Calculated properties

crystal	case	method	remark	kinetic isotope effect on the reverse rate, hydrogen over deuterium (at 125 °C)	kinetic isotope effect on the reverse rate, hydrogen over deuterium (at 400 °C)
Si dangling bond back-bonded to three Si atoms near the SiO2/Si(001) interface	0.7 Å into the Si from interface 2, total charge 0, reaction: Si-H → bare Si + H in a nearby bond	r²SCAN + harmonic transition-state theory	one path at one site in one model; the products have a lower arrangement; only H's modes are counted; no tunnelling; the same calculation in HSE06 missed its lab check	2.1	1.7